DFT results

| compound | system | theory | remark | ¹⁷O quadrupolar coupling constant C_Q [MHz] |
|---|---|---|---|---|
| amorphous In-Ga oxide (In:Ga = 1:5) | O atom (bonded to 1 In and 2 Ga; 3.13 Å from the defect) at interstitial H (charge -1; as a hydroxyl; nearest metals Ga at 2.5 Å, In at 2.7 Å, Ga at 2.7 Å, Ga at 2.9 Å and Ga at 2.9 Å) | HSE06 on r²SCAN geometries | such values missed their lab check; a learned potential made the glass; metals trap two of the electrons, and in HSE06 such forms are almost never as stable as charge +1 | 5.33 |